Crystal	Symmetry	System	Functional	Result
Cu₂ZnSiS₄	Pc, monoclinic	cobalt incorporated on the zinc sublattice (Co_{Zn})	HSE06	(0/-1) charge transition level above the VBM 2.04 eV; (0/-1) charge transition level below the CBM 1.01 eV
titanite-type CaAlTaO₅	-	aluminum-on-tantalum antisite (Al_{Ta})	r2SCAN with HSE06 band edges	PL band width W(300 K) for electron capture by the -1 state 0.73 eV
InₓGa₁₋ₓSe (x = 0.896)	R3m, rhombohedral	random-alloy phase	HSE06	calculated energy gap including spin-orbit interaction 1.17 eV; calculated E_g bowing factor 0.29 eV
SrLaZn₂Si₂(101̄1) surface	P3̄m1, trigonal	a half layer of La termination above Zn	r2SCAN	work function 3.0 eV
Sr2(CN2)Cl2	C2/m	N on Cl's site	DD-RSH-CAM	(-1/-2) charge transition level above the VBM 4.98 eV; (-1/-2) charge transition level below the CBM 2.15 eV
AgZn₂AlTe₄	I4̄2m, tetragonal	-	r2SCAN+rVV10	mean atomic volume 29 Å³/atom
V4Zn5	I4/mmm	(110) surface, ending in half a plane of Zn over V2Zn	r2SCAN	perpendicular relaxation of the outermost zinc atoms away from the slab's central plane -0.08 Å
3R-WSe₂	R3m, rhombohedral	tantalum incorporated on the tungsten sublattice (Ta_{W})	r2SCAN+rVV10 with HSE06 band edges	(0/-1) charge transition level above the VBM 0.09 eV; (0/-1) charge transition level below the CBM 1.45 eV